DFT results

EAM (force field) run on beta′-TiNi₂Al finished: average volume per atom = 13.9 Å3/atom
MACE-MPA-0 (machine-learned potential) run on V₂TaNbC₄ in No. 123 finished: average volume per atom = 10.2 Å3/atom